Simulation summary

According to PBE, Hf5ScFeSb2 (No. 38) has a ΔHf of -0.43 eV atom⁻¹.
According to PBEsol, Ba7Ga4As9 (No. 59) has a ΔHf of -0.92 eV atom⁻¹.